Computed values

Q: What does r²SCAN give for a Ti4RuAlN2(11-20) slab (space group P-6m2, no. 187) (4.4 Å thick layer)?
A: The surface energy is 2.46 J/m².